Simulation summary

crystal & system & theory & remark & result \\
\hline
BBB* on Co/Si-terminated CoSi(100) & - & r2SCAN+rVV10//rev-vdW-DF2 & the same calculation in rev-vdW-DF2 missed its lab check; the surface itself rearranges; an adsorbed atom has sunk below the surface; the slab's lower magnetic state isn't used & formation energy w.r.t. BH$_{3}$(g) + H$_{2}$(g) -1.93 eV \\
gaseous BI & name: boron monoiodide & r2SCAN-D4//ωB97X-D3(BJ) & this method's mean absolute error is over its lab check's limit & vertical ionization energy 9.10 eV \\